First-principles data

Q: What does r2SCAN+rVV10 give for rhombohedral ordered NaI₀.₅Cl₀.₅ (R3̄m, rhombohedral)?
A: The hole mass (in the ab plane) is 1.1 m_e.